Computed values

We ran SCAN on half-Heusler HfNiSi (remark: without LO-TO splitting) and found that its maximum zone-center phonon frequency (no LO-TO splitting) is 309 cm⁻¹. When CsCl-type BeNi (+0.8% biaxial strain in the (001) plane) is calculated with PET-MAD-S 1.6 (machine-learned potential) (remark: without LO-TO splitting), the maximum zone-center phonon frequency (no LO-TO splitting) is 490 cm⁻¹. We ran r2SCAN meta-GGA on Ba<sub>2</sub>LaTaO<sub>6</sub> (R-3) (+1.5% biaxial strain in the (0001) plane) (remark: without LO-TO splitting) and found that its maximum zone-center phonon frequency (no LO-TO splitting) is 767 cm⁻¹. When PbGe<sub>3</sub> (P3m1) (on the lattice of SnGe3) is calculated with PET-MAD-S 1.6 (machine-learned potential) (remark: without LO-TO splitting), the maximum zone-center phonon frequency (no LO-TO splitting) is 281 cm⁻¹. We ran SevenNet-0+D3(BJ) (machine-learned potential) on Na<sub>3</sub>As (Fm-3m) (-1.5% uniaxial strain along [110]) (remark: without LO-TO splitting) and found that its maximum zone-center phonon frequency (no LO-TO splitting) is 190 cm⁻¹. When HfSSe (P3m1) (+2% uniaxial strain along [11-20], other dimensions held) is calculated with PBE+D3(BJ) (remark: without LO-TO splitting), the maximum zone-center phonon frequency (no LO-TO splitting) is 298 cm⁻¹. When Cd<sub>3</sub>HgS<sub>4</sub> (P3m1) (on the lattice of Cd3HgSe4) is calculated with PET-OMAD-S (machine-learned potential) (remark: without LO-TO splitting), the maximum zone-center phonon frequency (no LO-TO splitting) is 244 cm⁻¹. We ran PET-OMAD-S (machine-learned potential) on Sb3GaPAs3 (Pmm2) (remark: without LO-TO splitting) and found that its maximum zone-center phonon frequency (no LO-TO splitting) is 295 cm⁻¹.